Task: estimate the BEEF-vdW result for an orthorhombic Fe<sub>2</sub>Ni(001) slab (Pnma) (11.3 Å film).
Answer: work function 4.44 eV

Q: What does DFT-PBEsol give for the (110) surface of Hf3ZrPd2 (P4mm) (4.6 Å film)?
A: The work function is 4.08 eV.

Q: What does DFT-HSE06 give for a rhombohedral MgLaPd<sub>2</sub>(10-10) slab (R-3m) (7.8 Å film)?
A: The work function is 3.01 eV.

Q: What does DFT-r2SCAN give for a tetragonal InSn<sub>2</sub>Se<sub>4</sub>(110) slab (I-42d) (3.5 Å film) (remark: doubtful)?
A: The work function is 5.14 eV.

Task: estimate the rMS-RPBEl result for a sheet of HfTaNb2S8.
Answer: work function 5.43 eV

Q: What does BEEF-vdW give for a (110) thin film of TaPt<sub>5</sub> (about 14 Å thick ({311} on the underlying cubic axes), with Pd for the outermost Pt)?
A: The work function is 5.05 eV.

Q: What does DFT-PBEsol give for a rhombohedral Au<sub>4</sub>Zn(10-11) slab (R-3m) (7.5 Å film)?
A: The work function is 4.90 eV.

Task: estimate the DFT-HSE06 result for a tetragonal CaRuNiSi<sub>2</sub>(100) slab (I-4m2) (7.9 Å film).
Answer: work function 4.14 eV